{"formula": "sigma-9 (221)[1-10] symmetric tilt grain boundary in bcc Mo containing Mg", "case": "most stable site, one solute atom per 0.89 nm²", "xc": "r²SCAN", "shortest Mg-Mo distance from the solute [Å]": 2.81, "Bader charge of the Mg solute [e]": 1.57, "Voronoi volume of the Mg solute [Å³]": 19.7}